Computed values

Crystal, Case, Method, Remark, Stretched Si-Cl bond length in the TS geometry (bond breaking) [Å], "Transition-state imaginary-mode wavenumber with immobile slab atoms, sign dropped [cm^-1]", "q_ads(TS), net Bader charge [e]", ZPE correction to the forward barrier [eV]
the reaction Si2Cl6* → SiCl2SiCl3* + Cl* on Si-terminated NbSi2(10-12) precovered with 3.3 N(CH3)2 per nm², 1.53 nm² cell, rev-vdW-DF2, "the layer rearranges into a higher form than its reference, and a lower one may exist; the search may have missed a lower arrangement of the layer; getting through the layer probably has a higher barrier", 2.86, 40, -1.14, -0.04
dissociation of adsorbed SiClOC(CH3)(CHC(CH3)(O)) into adsorbed SiOC(CH3)(CHC(CH3)(O)) and an adsorbed Cl atom on the Co/Si-terminated (110) surface of CoSi2, -, rev-vdW-DF2, -, 2.94, 28, -1.58, -0.03